DFT results

trigonal ZnAg2Tc (P-3m1) / r²SCAN / crystal density 10.07 g/cc / formation energy with respect to competing phases 42 meV per atom / crystal binding energy relative to isolated atoms 3.38 eV/atom / DOS at E_F 0.36 per eV per atom
hexagonal Mn7B3 (P6_3mc) / r²SCAN / crystal density 6.62 g/cc / formation energy with respect to competing phases 105 meV per atom / crystal binding energy relative to isolated atoms 4.29 eV/atom / DOS at E_F 0.52 per eV per atom
orthorhombic In2O (Imma) / r²SCAN / crystal density 6.06 g/cc / crystal binding energy relative to isolated atoms 3.55 eV/atom / DOS at E_F 0.07 per eV per atom [experimental value: In2O (phase not stated): density 6.99 g/cm³]
tetragonal Sn3AuCs4 (I-4) / r²SCAN / crystal density 5.02 g/cc / formation energy with respect to competing phases 21 meV per atom / crystal binding energy relative to isolated atoms 2.36 eV/atom
Ti3SiO6 (P1) / r2SCAN+U / crystal density 4.11 g/cc / formation energy with respect to competing phases 31 meV per atom
TaV2Al (P4/mmm) / r²SCAN / crystal density 8.25 g/cc / crystal binding energy relative to isolated atoms 5.44 eV/atom / DOS at E_F 0.462 per eV per atom
monoclinic Ta2FeO7 (Cm) / r²SCAN / crystal density 6.85 g/cc / formation energy with respect to competing phases 81 meV per atom / crystal binding energy relative to isolated atoms 6.55 eV/atom / DOS at E_F 0.04 per eV per atom
tetragonal RhMn2Si (I-4m2) / r²SCAN / crystal density 7.59 g/cc / formation energy with respect to competing phases 72 meV per atom / crystal binding energy relative to isolated atoms 4.63 eV/atom / DOS at E_F 0.51 per eV per atom
hexagonal Mn3Ti2Zr3 (P6/mmm) / r²SCAN / crystal density 6.23 g/cc / formation energy with respect to competing phases 16 meV per atom / crystal binding energy relative to isolated atoms 4.60 eV/atom / DOS at E_F 0.86 per eV per atom
CoIn2Te4 (P3m1) / r2SCAN+rVV10 / crystal density 6.01 g/cc / crystal binding energy relative to isolated atoms 3.14 eV/atom
MnFe3B2 (Fdd2) / r²SCAN / crystal density 7.22 g/cc / formation energy with respect to competing phases 50 meV per atom / crystal binding energy relative to isolated atoms 5.16 eV/atom / DOS at E_F 0.53 per eV per atom
cubic Rh6ZrY4Ge6 (Im-3m) / r²SCAN / crystal density 8.11 g/cc / crystal binding energy relative to isolated atoms 5.57 eV/atom / DOS at E_F 0.337 per eV per atom
monoclinic SnSc2Se5 (C2/m) / r2SCAN+rVV10 / crystal density 4.96 g/cc / formation energy with respect to competing phases 44 meV per atom / crystal binding energy relative to isolated atoms 4.53 eV/atom
cubic Al14CuNi18Zr6 (Pm-3) / r²SCAN / crystal density 6.49 g/cc / formation energy with respect to competing phases 72 meV per atom / crystal binding energy relative to isolated atoms 4.99 eV/atom / DOS at E_F 0.54 per eV per atom
orthorhombic Ga2Cu3P4 (Cmcm) / r2SCAN+rVV10 / crystal density 4.99 g/cc / formation energy with respect to competing phases 46 meV per atom / crystal binding energy relative to isolated atoms 3.88 eV/atom / DOS at E_F 0.25 per eV per atom
triclinic ZrAl4Mg2SiN8 (P1) / r²SCAN / crystal density 3.56 g/cc / crystal binding energy relative to isolated atoms 5.63 eV/atom